Simulation summary

We ran optB86b-vdW on TiNi<sub>2</sub>Al<sub>9</sub> (P-1) (remark: doubtful: it includes the strain energy of another functional's geometry) and found that its E<sub>mix</sub> (ref. NiAl<sub>3</sub> and TiAl<sub>3</sub>, both C2/m) is 55.57 meV atom⁻¹.